- hafnium osmium silicide (HfOsSi) (space group Ima2), r2SCAN structure, axes c < a < b: r2SCAN + Boltzmann transport with a constant relaxation time (remark: this method missed its lab check on Hall coefficients for a constant mean free path; so anisotropic that a polycrystal's value can lie far from the mean) 295 K ordinary Hall coeff. (low field, B along a, − for electrons, + for holes) 6.06 ×10⁻¹⁰ m³/C, ordinary low-field Hall coefficient R_H for B ∥ b at 295 K (negative for electrons) 6.20 ×10⁻¹⁰ m³/C, ordinary Hall resistivity per unit field ρ_H/B at 295 K for weak B along c (negative for electron-like conduction) -1.56 ×10⁻¹⁰ m³/C, direction-averaged ordinary low-field Hall coefficient R_H at 295 K (negative for electrons) 3.57 ×10⁻¹⁰ m³/C
- HF-induced splitting of GeH(OH)2-SiH3 (SiGe model cluster) at its Ge–Si bond under aqueous conditions, 3 further explicit waters, etchant at 1 mol/L, associative path: DLPNO-CCSD(T)/CBS//B3LYP-D4 plus ωB97M-V/SMD solvation (remark: this method missed its lab check; the change with temperature is unreliable; ωB97M-V's barriers for Ge and SiGe are far above those from measured etch rates) log10 k (Eyring, per bond, k in s⁻¹, 80 °C, 1 M etchant) -14.2